Q: What does hybrid DFT (HSE06) give for wurtz-stannite CdAg₂SiS₄?
A: The first-shell Ag bond distance (max.) is 2.585 Å.

Task: estimate the hybrid DFT (HSE06) result for BaSr3Co2Pd2N2 (Fmmm) (+1% biaxial strain in the (010) plane, other dimensions held).
Answer: calculated band gap Eg 0.00 eV

Q: What does DFT (PBEsol) give for AgPt₄Sr (F4̄3m)?
A: The near-Fermi-level density of states (DOS, window half-width ≈ 0.4 eV) is 0.563 states/eV per atom, the polycrystalline shear modulus in the Voigt-Reuss-Hill approximation is 65.06 GPa, the VRH Young's modulus is 172.2 GPa, the elastic modulus C11 is 231.9 GPa, the elastic modulus C12 is 127.3 GPa and the elastic modulus C44 is 75.29 GPa.

Q: What does DFT (LDA) give for PtAuAg2 (P-6m2)?
A: The near-Fermi-level density of states (DOS, window half-width ≈ 0.2 eV) is 0.316 states/eV per atom and the ⟨vF⟩ is 9.852 10⁵ m/s.

Task: estimate the DFT (r2SCAN) result for ReK₂RbO₄ (I4̄) (+1.6% (001) biaxial strain, out-of-plane dimension fixed).
Answer: calculated band gap Eg 2.46 eV

Task: estimate the hybrid DFT (HSE06) result for Cd₂RbBO₃Cl₂ (R32).
Answer: hole effective mass (harmonic mean over directions) 2.126 m0

Q: What does MACE-MPA-0 (machine-learned potential) give for TaTiAl (P4/nmm) (remark: without LO-TO splitting)?
A: The maximum zone-center phonon frequency (no LO-TO splitting) is 271 cm-1.

Task: estimate the MACE-MPA-0 (machine-learned potential) result for Pb₃Sn₂Si₃ (Amm2) (remark: doubtful: the cell and its end members may not have kept one structure).
Answer: mixing enthalpy with respect to Amm2 Sn₅Si₃ and Amm2 Pb₅Si₃ 33.29 meV/atom